{"compound": "NiSi film grown by thermal ALD from successive NiCl₂, SiCl₄ and H₂ exposures, in that order, on Ni/Si-terminated NiSi(111)", "system": "doses: 10 Pa for 2 s then 100 Pa for 10 s then 100 Pa for 10 s, with 5 s purges", "method": "a mean-field microkinetic model on RPBE//rev-vdW-DF2 (worse than guessing on published processes)", "remark": "this model missed its lab check; growth from the precursor alone may be false; no growth of NiSi; that may be false, as this functional puts deposition too far uphill; not yet steady; a gap in growth may be false, as a full layer can jam in the model", "net Ni growth per cycle at 300 °C [atoms/nm²]": 0.017, "net Si growth per cycle at 300 °C [atoms/nm²]": 0.00, "net Ni growth per cycle at 400 °C [atoms/nm²]": 0.055, "net Si growth per cycle at 400 °C [atoms/nm²]": -0.0089}
{"compound": "Mo", "space_group": "Im3̄m, cubic", "system": "self-supporting film (orientation (100), thickness 1.1 nm), 7 layers of atoms, upper face decorated with ordered fluorine adatoms (10.1 nm⁻²), J ∥ [001], T = 300 K", "method": "r2SCAN", "remark": "not checked against measurements; its moments are unsure; a lower magnetic state may have been missed; for the clean film: magnetic here, unlike the bulk, perhaps spuriously; for the clean film: functionals differ widely on its moments", "ballistic conductance ratio G/G_clean (same crystallographic direction)": 1.05}